| Formula | Space group | Method | Remark | Energy relative to the composition-weighted average of LiCd2ScTe4 and LiMg2ScTe4 in their I-42m forms [meV/atom] |
|---|---|---|---|---|
| Cd3Li2MgSc2Te8 | C2 | r²SCAN | doubtful: it includes the strain energy of another functional's geometry | 0.223 |
| Li2Mg3CdSc2Te8 | C2 | r²SCANh | doubtful: it includes the strain energy of another functional's geometry | 0.074 |